Computed values

When Li2PtSe2 (space group Immm) is calculated with r²SCAN+rVV10, the density is 5.85 g cm⁻³ and the cohesive energy is 3.80 eV per atom. We ran hybrid DFT (HSE06) on the potassium thallium chloride KTlCl$_{4}$ (space group I4$_{1}$/a) and found that its calculated E$_{g}$^dir is 3.65 eV. When Cs$_{3}$Ge$_{2}$I$_{2}$Cl$_{5}$ (space group I4/mmm) is calculated with r²SCAN+rVV10, the formation enthalpy is -1.5 eV per atom. We ran DFT (r2SCAN) on α-Na$_{2}$UO$_{4}$ (remark: without LO-TO splitting) and found that its highest optical phonon frequency at Γ is 760 1/cm. We ran r²SCAN+rVV10 on empressite (AgTe) and found that its calculated Kane energy at the minimum direct band gap is 0.63 eV. We ran Boltzmann equation in PET-OMat, on a structure that the potential relaxed and DFT didn't on the barium uranium oxide Ba$_{3}$UO$_{6}$ (space group R$\bar{3}$) (temperature: 300) and found that its fractional contribution of the wave-like channel to κ$_{ph}$ at T = 300 K from the BTE using a machine-learning potential (MLP) is 10 %, its Γ$_{4ph}$/Γ$_{total}$ of heat-carrying modes (300 K, BTE, ML potential) is 5 % and its mean free path above which phonons carry half of the heat at 300 K (Boltzmann transport, machine-learned potential) is 49.2 nm. When Zn$_{4}$Sb$_{2}$O$_{9}$ (space group P$\bar{3}$c1) is calculated with DFT (r2SCAN), the density is 6.56 g cm⁻³, the energy relative to competing phases is 44 meV atom⁻¹ and the cohesive energy is 4.02 eV per atom. When RbScOF$_{2}$ (space group P4/mmm) is calculated with DFT (r2SCAN), the ε(0) is 16.